First-principles data

PBEsol run on Mg4PtPdGe2, (11-20) film, roughly 9 angstroms thick finished: work function = 4.1 eV
SevenNet-0 (machine-learned potential) run on cubic NaO3Cl, Li substituting for Na (LiNa), substituted fraction x = 1/8 finished: substitution energy = 0.1 eV
r²SCAN run on Ca2MgCu2 (P-3m1) finished: density of states within about 0.4 eV of the Fermi level = 0.635 states/eV per atom
PBEsol run on Fe4CoPt3 (I4/mmm), (100) slab, 3.8 Å thin film (remark: doubtful) finished: spin polarisation near the Fermi level = -60.84 %